DFT results

| Formula | Space group | Method | Lowest optical phonon frequency at Γ (imaginary shown as negative) [cm-1] |
|---|---|---|---|
| tetragonal AgScSiSe₄ | I4̄ | PET-MAD-S 1.6 (machine-learned potential) | 36.97 |